First-principles data

A Zn atom (bonded to 4 O; to 5 O without the defect; 3.08 Å from the defect) at interstitial H (charge -1; as a hydroxyl; nearest metals In at 2.5 Å, In at 2.6 Å, Zn at 2.6 Å, Zn at 2.8 Å and In at 2.9 Å) in amorphous In-Ga-Zn oxide (In:Ga:Zn = 1:1:2) was studied in HSE06 on r2SCAN geometries (remark: such values missed their lab check; a learned potential made the glass; metals trap two of the electrons, and in HSE06 such forms are almost never as stable as charge +1), where its quadrupole coupling C_Q of ⁶⁷Zn equals 14.0 MHz. Within PBE0-D3(BJ) on r2SCAN+rVV10 geometries, one HCl molecule in glassy SiO2 (remark: not checked against measurements; a learned potential made the glass) is found to have a solution energy at the lowest site (from the free gas, negative if bound, median over 5 cells) of -0.41 eV. Within ωB97M-V//r2SCAN+rVV10, AlMe adsorbed on hydroxylated α-Al2O3(0001), with 15.3 bridging OH per nm² (undissociated, 0.73 molecules/nm²) (remark: not checked against measurements; at best metastable, as a reacted form is lower in r2SCAN+rVV10; a bond of the surface opens) is found to have an adsorption energy (negative if bound) of -0.78 eV. Within r2SCAN-D4//ωB97X-D3(BJ), the reaction SiHFBrI(g) + e⁻ → SiFBrI⁻(g) + H(g) (remark: not checked against measurements) is found to have a thermochemical threshold energy at 0 K of 0.75 eV. Within rev-vdW-DF2//r2SCAN+rVV10, the etch step (*N)2(*NH)Si(OH) + HF(g) → (*N)(*NH)SiF(OH) + *NH (HF breaking the Si-N back bond (to *N)) on β-Si3N4(0001) surface with 6.0 NH2 groups and 6.0 NH groups per nm² (1.50 nm² surface cell) (remark: not checked against measurements) is found to have an adsorption energy before reaction (negative if bound) of -0.68 eV, a reaction energy (from the separated reactants to the product) of 0.18 eV and a reaction energy (from the separated reactants to the product, at the best site found) of 0.01 eV. Within r2SCAN-D4//ωB97X-D3(BJ), the reactant complex of the gas-phase reaction CH3C(O)OH + SiH(OSiH3)3 → H2 + Si(OSiH3)3(OC(O)(CH3)) (singlet; second reactant: a molecular model of a hydride; surface modeled: silica) (remark: not checked against measurements) is found to have an enthalpy at 298 K relative to the separated reactants of -33.2 kJ/mol. Within ωB97M-V without VV10//ωB97X-D3(BJ), gaseous Si(nPr)Cl2 (name: dichloro(propyl)silicon) is found to have a dipole moment of 2.15 D. the gas-phase reaction SnI4 + HF → SnFI3 + HI was studied in transition-state theory on ωB97M(2)//PBE0-D3(BJ) (remark: not checked against measurements; the barrier from the reactants' complex may be much higher), where its log10 of the rate per molecule in s⁻¹ under 100 Pa of the co-reactant (200 °C) equals -7.0, its log10 of the rate per molecule in s⁻¹ under 100 Pa of the co-reactant (300 °C) equals -5.2 and its log10 of the rate per molecule in s⁻¹ under 100 Pa of the co-reactant (400 °C) equals -3.9.